rev-vdW-DF2//r²SCAN+rVV10 run on solid CoO in Fm-3m, etch reaction CoO(s) + 2 CF3COOH(g) → Co(CF3COO)2(g) + H2O(g) (remark: only r2SCAN+rVV10 has a lab check's verdict) finished: total reaction energy per atom removed = 1.02 eV
r²SCAN+rVV10//rev-vdW-DF2 run on Si2Cl6* → 2 SiCl3* reaction on the silicon-terminated (111) surface of the C54 polymorph of TiSi2 carrying 3.7 CH3CH(CH3)O nm⁻², 1.36 nm² cell (remark: the same calculation in rev-vdW-DF2 missed its lab check on clean surfaces' barriers; the surface itself rearranges; the barrier may be too high, as the path starts above the reactants' lowest state; the layer rearranges into a higher form than its reference, and a lower one may exist; only an estimate, as no saddle converged) finished: reaction barrier measured from the adsorbed reactant = 2.05 eV
HSE06 on r²SCAN+rVV10 geometries run on Sn-substituted Zn0.67Mg0.33O in the zinc blende structure, 4.17% of cation sites, charge-balanced by empty cation sites (4.17% of cation sites), stress-free, one quasi-random Zn28Mg16Sn2O48 cell (remark: not checked against measurements) finished: VBO vs. wurtzite phase, anion-site alignment = 0.22 eV, CBM relative to wurtzite CBM (aligned at the anions) = -0.26 eV
optB88-vdW//rev-vdW-DF2 run on reaction Mo((CH3)3CN)2(N(CH3)2)2* → Mo((CH3)3CN)2(CH3NCH2)(N(CH3)2)* + H* on Si-terminated tetragonal MoSi2(112) precovered with 3.6 I per nm², 1.65 nm² cell (remark: the same calculation in rev-vdW-DF2 missed its lab check on clean surfaces' barriers) finished: reaction barrier measured from the adsorbed reactant = 1.73 eV
r²SCAN+rVV10 run on S on Se's site beside a vacancy of Se across the layer in free-standing monolayer 2H-WSe2 (remark: such values missed their lab check) finished: (−1/0) charge transition level above the VBM = 1.53 eV, (−1/0) charge transition level below the CBM = 0.17 eV, ε(0/-1) vs. vacuum = -3.81 eV
r²SCAN+rVV10 run on bare m-HfO2(001) surface, N atom (in C4H13N2Si; bonded to 2 C and Si) of reacted SiH(NMe2)3 (split into C4H13N2Si (on Hf and O) and C2H6N (on Hf)), coverage 0.95 per nm² (remark: the surface is metastable, as it has a lower form; other products may be lower) finished: N-C bond distance = 1.45 Å, N-Si bond distance = 1.71 Å, vertical position with respect to the top non-H surface atom prior to adsorption = 3.1 Å
PBE0-D3(BJ) on r²SCAN+rVV10 geometries run on hydrogenated a-Si containing 10 atomic percent hydrogen (represented by H12Si108), reaction Si-H + CH3OH → Si-OCH3 + H2 of one molecule with one Si-H bond, at one 1.5 Å bond picked for a low transition state, with the attacked Si bonded to H at 1.50, Si at 2.35, Si at 2.45 and Si at 2.49 Å, and the leaving H to 1 Si (remark: barely checked against measurements; a learned potential made the glass; other bonds change too; some cells of the glass have a lower form; probably about 0.2 eV too low, to judge by coupled cluster on molecules; counted from a lower form of the glass) finished: energy of the activated complex relative to the free gas and the bare glass = 1.22 eV
LAK on r²SCAN geometries run on cubic BN (F-43m) with a 6.25% Mg fraction on the B sublattice (5.3×10²¹ cm⁻³), periodic array of neutral dopants, at the undoped r2SCAN lattice, no spin-orbit coupling (remark: not checked against measurements) finished: rigid-band Fermi energy measured downward from the valence band edge of the dopant-free host at matched hole density = 0.515 eV, electronic density of states at EF from the undoped band structure, held rigid with the same number of valence band holes = 1.6e+22 per eV per cm³